First-principles data

We ran CCSD(T)//ωB97X-D3(BJ) on the gas-phase electron-impact dissociative ionization e + MoHF4 → MoHF3⁺ + F + 2e (remark: not checked against measurements) and found that its thermodynamic energy threshold E_thr at 0 K is 13.38 eV.